First-principles data

amorphous Si0.8Sc0.2O1.9/GaN was studied in dielectric-dependent PBE0 (remark: a learned potential made the glass), where its computed insulator bandgap Eg equals 9.053 eV. the InAlP2(110)–YGe interface was studied in r²SCAN with HSE06 band edges (remark: this method failed its lab check), where its n-type Schottky barrier height equals 0.60 eV and its p-type Schottky barrier height equals 1.63 eV.